When FeNi2Au (space group R-3m) is calculated with optPBE-vdW, the formation energy is 0.1 eV/atom.

When La4PdAg3 (space group Pmm2) is calculated with DFT-PBEsol, the volume is 27 Å³/atom.